Compound  System  Theory  Remark  Ionisation energy [eV]
GeSb2Se2Te2  two-dimensional (2D) nanosheet, -1% uniaxial strain in its plane, at right angles to a shortest lattice vector  r2SCAN  doubtful  4.5
ZrAsBr  two-dimensional (2D) nanosheet, +1% biaxial strain in its plane  PBE  doubtful  6.3
SnAsSe3  two-dimensional (2D) nanosheet, +2.4% uniaxial strain in its plane, at right angles to a shortest lattice vector  PBEsol  -  5.2
GeSb2Te4  sheet  HSE03  -  4.9
ZrS2 (zirconium sulfide)  two-dimensional (2D) nanosheet, -0.75% uniaxial strain along a shortest lattice vector  WC  -  6.3
PbS (lead sulfide)  two-dimensional (2D) nanosheet  HSE06@PBE  -  4.6
SnPtSe4 (tin platinum selenide)  two-dimensional (2D) nanosheet, +2% biaxial strain in its plane  optB88-vdW  -  5.9
SnMgO2 (tin magnesium oxide)  two-dimensional (2D) nanosheet, on the lattice of SnCdO2  PBE  doubtful  4.2